| crystal | space group | case | functional | remark | result |
|---|---|---|---|---|---|
| trigonal ZnYKCl6 | P312 | - | r2SCANh | - | calculated smallest direct gap 5.805 eV |
| PbZn3Se3Te | Imm2 | - | PBEsol | - | calculated smallest direct gap 0.821 eV |
| monoclinic TiCaGeO5 | C2/c | - | TPSSh | - | calculated smallest direct gap 4.016 eV |
| triclinic C10H10Cl2CdN6O2 | P-1 | pressurized to 2 GPa | HSE12s | - | calculated smallest direct gap 3.780 eV |
| triclinic C3S8 | P-1 | pressurized to 4.5 GPa | HISS | - | calculated smallest direct gap 2.721 eV |
| ZnSnSe2 | - | two-dimensional (2D) nanosheet | LDA | - | calculated smallest direct gap 1.305 eV |
| cubic Bi3Rh4Ti4As | P-43m | - | HSE06 | - | calculated smallest direct gap 1.349 eV; median energy of the optical transitions 3.727 eV |
| Ca2HfTiO6 | I4/m | at 3 GPa | GW (G0W0@r2SCAN) | - | calculated smallest direct gap 4.958 eV |
| cubic ordered ZnSe0.75S0.25 | P-43m | - | HSE06 | - | calculated smallest direct gap 2.659 eV |
| orthorhombic GaIn7P2As6 | Pmm2 | (001) biaxial strain, ε = -1% | r2SCAN | - | calculated smallest direct gap 0.321 eV |
| triclinic C2H6N10O2 | P-1 | - | DD-r2SCANH | - | calculated smallest direct gap 6.493 eV |
| orthorhombic TlLiO | Pmmn | - | HSE06+D3 | - | calculated smallest direct gap 1.677 eV |
| trigonal InAl5As3Bi3 | P3m1 | - | HSE06 | - | calculated smallest direct gap 0.212 eV |
| monoclinic Bi2Ru6Ti4SbAs | Cm | -3% equibiaxial strain in (001), other strain components zero | HSE06 | - | calculated smallest direct gap 0.903 eV |
| cubic CdTlF3 | Pm-3m | - | HSE06 | - | calculated smallest direct gap 5.539 eV; median energy of the optical transitions 9.182 eV |
| monoclinic SnPbK2GeS4 | Cm | - | HSE06 | - | calculated smallest direct gap 1.549 eV; median energy of the optical transitions 4.673 eV |
| trigonal SnScIO6 | P312 | - | HSE06 | - | calculated smallest direct gap 2.233 eV; median energy of the optical transitions 6.639 eV |
| orthorhombic In7P3As3Sb | Imm2 | - | HSE06 | - | calculated smallest direct gap 0.517 eV |
| trigonal S | P3_221 | - | LDA | doubtful: it relaxed to a cell whose proportions differ from the given one's by over 8% | calculated smallest direct gap 1.698 eV |
| MgPb2Zn3Te6 | Pmm2 | - | DD-r2SCANH | - | calculated smallest direct gap 1.620 eV |
| RbPbRhF6 | F-43m | on the lattice of RbBaRhF6 | r2SCAN | - | calculated smallest direct gap 2.368 eV |
| trigonal Sn2HfO6 | P-31m | - | GW (G0W0@HSE06) | - | calculated smallest direct gap 5.252 eV |
| Mg2Cd3S4Se | I-4m2 | - | AM05 | - | calculated smallest direct gap 1.827 eV |
| monoclinic ordered WTe0.75Se1.25 | Cm | - | HSEsol | - | calculated smallest direct gap 1.486 eV |